Calculated properties

[RPBE] zinc adatom on nickel (100): nearest Ni neighbor distance in the transition-state geometry of the most favorable hop = 2.40 Å, perpendicular height at the transition state for the most favourable hop, referenced to the clean surface's highest atom = 2.02 Å, QTAIM (Bader) charge at the saddle point of the lowest-barrier hop = 0.19 e, adatom local spin magnetic moment, magnitude, by Hirshfeld analysis at the saddle of the minimum-barrier hop = 0.02 μ_B